Formula; Space group; Case; Functional; Remark; Result
a-InGaZnO4; -; O atom (neighbours Ga at 1.80 Å (which has 4 O), Zn at 1.91 Å (4 O), In at 2.18 Å (5 O)), quenched, defect-free, sample ID 1; HSE06 ΔSCF on r2SCAN geometries; "not checked against measurements; a learned potential made the glass"; core-level O 1s binding-energy shift (relative to its element's mean in the defect-free film) 0.14 eV
quartz (silica); P3221, No. 154; complex formed by a H interstitial defect and an O vacancy defect, charge +1, atom: O with 3 Si at 1.77 to 1.82 Å, 1.8 Å from the defect; PBEsol ΔSCF on r2SCAN geometries; such values missed their lab check; core-level O 1s binding-energy shift (relative to the perfect crystal) 2.90 eV
bare (010) surface of NiSi (space group Pnma, b < a and b < c); -; "O atom (in Cl3MoO; bonded to Mo, and to Si of the surface) of reacted MoOCl4 (split into Cl3MoO (on Ni and Si) and Cl (on Si)), adsorbed at a surface density of 0.89 × 10¹⁴ per cm²"; PBEsol ΔSCF on r2SCAN+rVV10 geometries; "not checked against measurements; the thin slab distorts; the surface is metastable, as it has a lower form; other products may be lower"; core-level O 1s binding-energy shift (relative to O bonded to Mo in gaseous MoOCl4, after adding the adsorbate-free surface's work function) -3.82 eV
orthorhombic Hf0.5Zr0.5O2(100)/amorphous SiO2 stack; -; "O atom (bonded to 1 Si at 1.63 Å and 1 Zr at 2.02 Å with an angle of 164°; at the interface) in a stack"; PBEsol ΔSCF on HSE06 geometries; "atoms' shifts narrowly missed their lab check; one small model of the interface; the alloy is an ordered stand-in"; "core-level O 1s binding-energy shift (relative to the mean line inside the orthorhombic Hf0.5Zr0.5O2) 0.38 eV; initial-state part of the O 1s shift (relative to the mean line inside the orthorhombic Hf0.5Zr0.5O2) -0.17 eV; final-state (screening) part of the O 1s shift (relative to the mean line inside the orthorhombic Hf0.5Zr0.5O2) 0.55 eV"